1. h-BN-like AlN with 16.7% In substitution on the cation sublattice, layers constrained to be planar, clamped to the wurtzite phase's (0001) plane at -1% biaxial strain, one quasi-random Al40In8N48 cell: r2SCAN+rVV10 (remark: not checked against measurements) unit-cell dimension a 3.140 angstrom, c-axis lattice parameter 4.763 angstrom
2. zinc-blende Si0.5Ge0.5 (F-43m), B-vacancy pair (B(Ge)–V(Si)), an ordered alloy, net spin 2 μB at charge -1 and 1 μB at charge -2: DD-r2SCAN (remark: the spin is unsure; the pair isn't bound at some charges; the carrier changes its orbital on the way; such barriers missed their lab check, and real ones can be far lower) Marcus activation energy for electron capture by the defect in charge state -1 0.02 eV, non-radiative hole-capture barrier by Marcus theory, starting from charge state -2 1.07 eV
3. diamond cubic Si, B-vacancy complex (B(Si)–V(Si)), net spin 1 μB at charge 0 and 2 μB at charge -1: HISS (remark: the spin is unsure; the carrier changes its orbital on the way; from an extrapolated curve; such barriers missed their lab check, and real ones can be far lower) classical thermal barrier for electron capture from the 1D configuration-coordinate model, starting charge state 0 0.04 eV, ΔE_b for hole capture, q = -1 (classical, from potential energy curves along the configuration coordinate) 0.75 eV
4. fluorite-type CoSi2, Pt incorporated on the Co sublattice: r2SCAN meta-GGA (remark: not checked against measurements) one third of the trace of the isotropic elastic dipole tensor, Tr(P)/3 (positive if the defect expands the lattice) 11.2 eV
5. F⁻-assisted Ge–Si bond oxidation by H2O2 in water for the GeH2(SiH3)-SiH3 cluster model of SiGe, 3 further explicit waters, etchant at 1 mol/L, its parts already together, multistep oxidation: ωB97M-V/SMD//B3LYP-D4 (remark: this method missed its lab check; no saddle was found, so a constrained structure stands in for it) G(TS3, Si-O forming) − G(separated reactants) at 25 °C 53.8 kJ mol⁻¹
6. low-density amorphous InGaZnO4 (5.53 g/cm³) with one O atom replaced by F, Fermi level at the conduction band minimum, against ½F2 and ½O2: r2SCAN meta-GGA (remark: a learned potential made the glass; not checked against measurements; some of its traps are shallow in r2SCAN, and may ionise in a larger cell) standard deviation of the defect formation energy across sites (q = -1) 0.50 eV
7. gas-phase ion-pair dissociation e⁻ + MoH2F → MoHF⁺ + H⁻ + e⁻: PBE0-D3(BJ)//ωB97X-D3(BJ) (remark: not checked against measurements) thermochemical reaction threshold ΔE(0 K) 10.47 eV
8. SiC (P63mc), 4H polytype, in shear on (10-10) along [-12-10], other stresses relaxed: HSE06 on r2SCAN geometries (remark: on a coarse k-mesh that may miss the band edges) band gap at the r2SCAN maximum stress 0.00 eV
9. hexagonal GaN, Sc-vacancy pair (Sc(Ga)–V(Ga)), net spin 2 μB at charge -1 and 1 μB at charge -2: HISS (remark: such values missed their lab check) spectral width of the emission at T = 0 K (e⁻ capture, initial q = -1) 0.45 eV, free-to-bound emission linewidth at 0 K (hole capture in charge state -2) 0.43 eV
10. gas-phase ion-pair dissociation e⁻ + AsCl2Br → AsCl2⁺ + Br⁻ + e⁻: r2SCAN-D4//ωB97X-D3(BJ) (remark: not checked against measurements) thermochemical reaction threshold ΔE(0 K) 7.97 eV
11. atomic Ir adsorbed on Ir(211) precovered with 11.0 O per nm², 1.09 nm² cell: RPBE//rev-vdW-DF2 (remark: the same calculation in rev-vdW-DF2 missed its lab check on clean surfaces; the layer rearranges into a higher form than its reference, and a lower one may exist; an adsorbed state may be short-lived; the search may have missed a lower arrangement of the layer) formation energy against Ir(s) 0.67 eV, change in adsorption energy relative to the clean surface (positive = weaker binding) 0.20 eV
12. clean α-Al2O3(0001), surface Al atom (bonded to 3 O, and to C of the adsorbate; 0.4 Å above the adsorbate-free surface's top heavy atom) beside intact adsorbed hexafluorobutadiene, coverage 0.73 per nm²: HSE06 ΔSCF on r2SCAN+rVV10 geometries (remark: its lab check passed, but had no case like this) ΔBE(Al 2p3/2) vs. the substrate peak -1.01 eV
13. CuAl2 (I4/mcm), vacancy-mediated migration of In, on Al's site, paired with a vacancy of Al: optB86b-vdW on r2SCAN geometries (remark: the same calculation in r2SCAN missed its lab check) activation energy of diffusion at a fixed vacancy concentration 0.44 eV
14. Sn adatom on free-standing monolayer h-BN: HSE06 hybrid DFT (remark: such sites, shapes and spins missed their lab check) N_↑ − N_↓ (q = 0) 2 μ_B, distance from Sn to the nearest N atom, charge state q = 0 2.72 angstrom, Bader charge of the Sn atom in charge state 0 0.03 e, N_↑ − N_↓ (q = -1) 3 μ_B
15. conversion of adsorbed Al(CH3)2 and adsorbed RuF5 into adsorbed Al(CH3)2F and adsorbed RuF4 on Al-terminated RuAl(100): rev-vdW-DF2 (remark: this method missed its lab check; a lower minimum lies just before the saddle) energy barrier measured from the isolated adsorbed reactants 0.36 eV
16. adsorbed SiCl2I on the Mo–Si-terminated t-MoSi2(110) surface (t = tetragonal): rev-vdW-DF2 net Bader charge of the adsorbate -0.58 e, ΔΦ upon adsorption (1 adsorbate per 1.25 nm²) 0.45 eV, upper end of the adsorbate's harmonic vibrational spectrum 505 cm^-1